orthorhombic AuAlSSe [Pmm2] was studied in PBE+D3(BJ), where its calculated density equals 6.731 g cm⁻³, its mean nearest-neighbour distance equals 2.513 Å, its cell length a equals 3.909 Å, its unit-cell parameter b equals 4.014 Å, its lattice parameter c equals 5.267 Å and its avg. NN distance at the Al site (8 neighbors) equals 2.673 Å.
Sn2Ge2TeO [P4mm] was studied in PBEsol, where its mean density of states in a window of roughly ±0.2 eV centred on E$_{F}$ equals 0.554 states/eV per atom.
Within PET-MAD-S 1.6 (machine-learned potential), trigonal Nb$_{3}$CN$_{2}$ [P-3m1] is found to have a bulk elastic modulus of 243 GPa.
tetragonal HfGeO$_{4}$ [P-4m2] was studied in HSE06@PBE, where its theoretical energy gap equals 2.59 eV.
HfTiSi2 [Cmmm] was studied in PET-MAD-S 1.6 (machine-learned potential), where its V/N equals 16.0 Å³ per atom.
Within SevenNet-l3i5 (machine-learned potential), In3P2As [P3m1] (-0.5% biaxial strain in the (0001) plane) is found to have a V/N of 27.3 Å³ per atom.
tetragonal RbPbI$_{2}$Br [P4/mmm] (under 2 GPa) was studied in rVV10, where its CBM effective mass equals 0.15 m0.
When Pd (Fm-3m) is measured, the bulk modulus is 193.06 GPa (cubic, 298 K). Within AM05, cubic Pd [Fm-3m] is found to have a bulk elastic modulus of 205 GPa.
GaBPSb [P3m1] was studied in GLLB-SC, where its orientationally averaged effective hole mass (harmonic average) equals 0.248 m0.
cubic Er-Hg-Sn compound ErHgSn [F-43m] was studied in PBEsol, where its calculated density equals 10.07 g cm⁻³, its mean nearest-neighbour distance equals 2.964 Å, its cell length a equals 6.846 Å and its avg. NN distance at the Hg site (8 neighbors) equals 2.964 Å.
MgBa2Ca2Pd3O8 [P4/mmm] was studied in PBEsol, where its V/N equals 15.6 Å³ per atom.
Within LDA (VWN), monoclinic hafnium platinum sulfide HfPtS$_{4}$ [P2/m] is found to have a CBM effective mass of 0.43 m0.